amorphous oxide of Ga and Zn in the atomic ratio 1:5, Zn atom (bonded to 4 O at 1.90 to 2.07 Å) (the higher in coupling of 2 such), pristine, quenched model 3
functional: r2SCAN meta-GGA
remark: such values missed their lab check; a learned potential made the glass
⁶⁷Zn C_Q: 27.1 MHz
η_Q: 0.23

3C-GaP, W incorporated on the Ga sublattice (WGa), charge +1, spin 1, about Td symmetry, nucleus: P with 1 W at 2.36 Å and 3 Ga at 2.40 Å, 2.36 Å from the atom with the most spin, mean of 4 alike
functional: DD-PBE0 on HSE06 geometries
remark: the isotropic part lacks core polarization
isotropic ³¹P hyperfine coupling constant: -41.5 MHz
anisotropic part of the ³¹P hyperfine tensor, (A∥ − a_iso)/2: -3.52 MHz

reaction Ni(Me-amd)2* → Ni(CH3NC(CH3)NCH2)(Me-amd)* + H* on Ni/Si-terminated NiSi(111) precovered with 1.3 Me-amd per nm², 1.54 nm² cell, Me-amd: N,N'-dimethylacetamidinate
functional: harmonic transition-state theory on rev-vdW-DF2
remark: this method missed its lab check on clean surfaces' barriers; may be too fast, as any rise to the separated fragments isn't counted
log10(k_1/s⁻¹), forward step, T = 200 °C: 4.4
log10(k_1/s⁻¹), forward step, T = 300 °C: 5.9
log10(k_1/s⁻¹), forward step, T = 400 °C: 6.9
log10 of the reactive uptake coefficient at 300 °C, excluding site blocking by the layer: 0.0

m-HfO2, C–vacancy defect pair (CO–VO), at O sites with 4 Hf neighbors (average 2.20 Å) and 3 Hf neighbors (average 2.08 Å), spin moment 1 μB in the -1 charge state and 0 μB in the -2 charge state, with the -2 charge state in a metastable structure
functional: r2SCAN meta-GGA
remark: the host also self-traps holes; such values missed their lab check
full width at half maximum of the emission band at 0 K for hole capture at charge -2: 0.46 eV

Bi-doped Σ11 (332)[1-10] symmetric tilt grain boundary in bcc Mo, solute swapped for a Mo atom 0.7 Å from the plane of the boundary, one per 0.93 nm² of boundary area
functional: r2SCAN meta-GGA
remark: this method missed its lab check
segregation energy from substitutional solution in bulk molybdenum (negative when the solute is bound): -0.72 eV

MoCl5/Ti(0001), clean surface, associative (non-dissociative) adsorption at 0.84 nm⁻²
functional: vdW-DF2
remark: at best metastable, as a reacted form is lower in r2SCAN+rVV10
shortest Mo_ads–Ti_surf bond distance: 2.61 angstrom

amorphous In-Ga-Zn-O (In:Ga:Zn = 1:3:6), O atom (bonded to 1 Ga and 3 Zn; 3.70 Å from the defect) at interstitial H (charge +1; as a hydroxyl; nearest metals Zn at 2.4 Å, Zn at 2.4 Å, Zn at 2.5 Å, In at 2.8 Å and Ga at 2.8 Å)
functional: LAK on r²SCAN geometries
remark: such values missed their lab check; a learned potential made the glass; includes a lasting rearrangement of the glass
¹⁷O C_Q: 2.56 MHz

ferroelectric orthorhombic ZrO2, Re incorporated on the Zr sublattice (ReZr)
functional: HSE06 hybrid DFT
remark: spin-orbit coupling matters here, and is left out; less sure for a partly filled d or f shell; an unsure finite-size correction; the host's gap may be too narrow
(3−/5−) CTL above the VBM: 4.80 eV
(3−/5−) CTL below the CBM: 0.73 eV

bare zinc-blende ZnS(110), etch step HCl(g) → Cl (on 1 Zn) + H (on 1 S), with the surface's Zn-S parted (HCl splitting its H-Cl bond, starting over Zn and S), A_cell = 1.22 nm²
functional: r²SCAN+rVV10
scissile Cl–H bond length in the transition structure: 1.67 angstrom
lower-bound value of the transition structure's imaginary frequency: 237 cm^-1

near-interface oxygen interstitial in HfO2/SiO2/strained Si0.75Ge0.25(001) (lattice-matched in plane to Si), 0.0 Å into the Si0.75Ge0.25 from interface 1, the upper (001) face of Si0.75Ge0.25 against SiO2, bonded to 2 Si at charge 0, bonded to 2 Si at charge -2
functional: HSE06 hybrid DFT
remark: one site in one model; one charge is only metastable; its rebonding leaves an atom further out short of a bond; the defect moves or rebonds away from this site; not converged with the cell's size; this method missed its lab check; includes rebonding
1D configuration coordinate offset ΔQ, charge states 0/-2: 18.5 amu^½ Å

SiO2/Si(001) (biaxial strain: 1.5%, compressive), O atom (bonded to 2 Si at 1.62 to 1.64 Å with an angle of 131°; 2.5 Å from the defect's centre; 2.9 Å into the amorphous SiO2 from the interface) at an O vacancy (charge 0; 2.7 Å into the amorphous SiO2 from the interface) in a stack
functional: HSE06 hybrid DFT
remark: one small model of the interface
IAO atomic charge of oxygen in the electronic ground state: -0.92 e

Ga on Hf's site near the interface of amorphous HfO2 on amorphous InGa3Zn2O8, 0.5 Å into the amorphous HfO2 from interface 1, at a site bonded to 6 O
functional: HSE06 hybrid DFT
remark: one site in one model
total spin magnetization in charge state 0: 1 μ_B
d_min of the Ga atom (bond to O, q = 0): 1.825 angstrom
intrinsic atomic orbital charge, Ga atom, q = 0: 1.10 e
largest atomic Hirshfeld spin population, on O, charge state 0: 0.78 μ_B

amorphous In-Zn oxide (In:Zn = 1:3), Zn atom (neighbours O at 1.94 and 1.99 Å; H at 1.59 and 1.74 Å; nearest metal Zn at 2.83 Å; 1.59 Å from the defect) at an O vacancy holding two H (charge 0; as two H on metals; the missing O was bonded to 4 Zn; nearest metals Zn at 1.7 Å, Zn at 2.0 Å, Zn at 2.5 Å, Zn at 3.1 Å and Zn at 3.4 Å)
functional: LAK on r²SCAN geometries
remark: such values missed their lab check; a learned potential made the glass; includes a lasting rearrangement of the glass
⁶⁷Zn C_Q: 14.7 MHz
η_Q: 0.69

molybdenum phosphide (MoP) (space group P-6m2), O bound to the Mo vacancy
functional: r²SCAN+rVV10 on rescaled r²SCAN geometries
remark: not checked against measurements
common logarithm of the vacancy content per matrix atom that puts half of the O in O–vacancy complexes at 100 °C: -13.8
common logarithm of the vacancy content per matrix atom that puts half of the O in O–vacancy complexes at 400 °C: -8.1
common logarithm of the vacancy content per matrix atom that puts half of the O in O–vacancy complexes at 800 °C: -5.5

clean (10-10) surface of wurtzite ZnO, In atom (in C2H6In; bonded to 2 C, and to 2 O of the surface) of the adsorbed product of the step InMe3 → InMe2* + Me*, 0.75 nm⁻² coverage
functional: r²SCAN on r²SCAN+rVV10 geometries
remark: the product may have lower forms
In Bader charge (ground state): 1.41 e
Bader atomic charge q(In) in the core-hole final state, hole charge counted: 1.79 e
core-hole-induced increase in the adsorbate's Bader electron count (overestimates CT): 0.25

amorphous ZrF4, ligand transfer F* + Hhfac → hfac* + HF, which hands hfac to a top Zr atom (originally bonded to 6 F), 1.39 nm² cell
functional: ωB97M-V//r²SCAN+rVV10
remark: r2SCAN+rVV10 missed its lab check on barriers; one site of one small amorphous model; other bonds change too; the saddle may be that of another motion
highest overall barrier between any state and a later state, with the desorption step counted: 1.24 eV